Compound & Symmetry & Theory & Remark & Energy of mixing from Nb3Au and Zr3Au in the Pm-3n structure [meV/atom] \\
\hline
ZrNb5Au2 & P-4m2 & optB88-vdW & doubtful: it includes the strain energy of another functional's geometry & -2.906 \\